Within revPBE, LaAuSb₂ (space group P4/nmm) is found to have a bulk modulus B0 of 62 GPa.